{"formula": "SrRuO3/t-BaTiO3 (P4mm)/SrRuO3 (001) junction with RuO2-terminated electrodes at zero bias (short circuit)", "case": "17 cation planes thick, ending in BaO, at -2% biaxial strain, cubic perovskite SrRuO3 strained to fit the film, abrupt single-domain model, at the interface that the polarization points away from", "xc": "r2SCAN+rVV10", "remark": "not checked against measurements", "areal density of contacts between oxygen in the film and ruthenium in the electrode [per nm²]": 6.6, "smallest interatomic separation between film-side O and electrode-side Ru [Å]": 1.97, "average O(film)–Ru(electrode) bond length [Å]": 1.97, "areal density of contacts between barium in the film and oxygen in the electrode [per nm²]": 26.5, "smallest interatomic separation between film-side Ba and electrode-side O [Å]": 2.91, "average Ba(film)–O(electrode) bond length [Å]": 2.91}
{"formula": "RuO2(110)/BaTiO3(001)/RuO2(110) capacitor (P4mm film, O-terminated electrodes) under short-circuit conditions", "case": "11 cation planes thick, ending in BaO, rutile RuO2 strained to fit the film, single domain, at the interface that the polarization points away from", "xc": "r2SCAN+rVV10", "remark": "not checked against measurements; an interface reacted", "areal density of contacts between oxygen in the film and ruthenium in the electrode [per nm²]": 3.8, "smallest interatomic separation between film-side O and electrode-side Ru [Å]": 1.88, "average O(film)–Ru(electrode) bond length [Å]": 1.91, "areal density of contacts between barium in the film and oxygen in the electrode [per nm²]": 12.7, "smallest interatomic separation between film-side Ba and electrode-side O [Å]": 2.53, "average Ba(film)–O(electrode) bond length [Å]": 2.82}
{"formula": "a shorted capacitor of polar (Pca21) Hf0.5Zr0.5O2 (111) between Ru(0001) electrodes", "case": "6 cation planes thick, ordered alloy, at +2% biaxial strain, hcp Ru strained to fit the film, abrupt single-domain model, polarization counted from cubic fluorite, at the interface that the polarization points away from", "xc": "r2SCAN+rVV10", "remark": "not checked against measurements", "areal density of contacts between oxygen in the film and ruthenium in the electrode [per nm²]": 10.6, "smallest interatomic separation between film-side O and electrode-side Ru [Å]": 1.97, "average O(film)–Ru(electrode) bond length [Å]": 2.15, "areal density of contacts between zirconium in the film and ruthenium in the electrode [per nm²]": 17.0, "smallest interatomic separation between film-side Zr and electrode-side Ru [Å]": 2.93, "average Zr(film)–Ru(electrode) bond length [Å]": 3.41}
{"formula": "ferroelectric Pca2_1 ZrO2(111) film sandwiched between Ru(0001) electrodes under short-circuit conditions", "case": "6 cation planes thick, hcp Ru strained to fit the film, abrupt single-domain model, polarization counted from cubic fluorite, at the interface that the polarization points toward", "xc": "r2SCAN+rVV10", "remark": "not checked against measurements", "areal density of contacts between oxygen in the film and ruthenium in the electrode [per nm²]": 6.6, "smallest interatomic separation between film-side O and electrode-side Ru [Å]": 2.03, "average O(film)–Ru(electrode) bond length [Å]": 2.08, "areal density of contacts between zirconium in the film and ruthenium in the electrode [per nm²]": 30.6, "smallest interatomic separation between film-side Zr and electrode-side Ru [Å]": 2.97, "average Zr(film)–Ru(electrode) bond length [Å]": 3.35}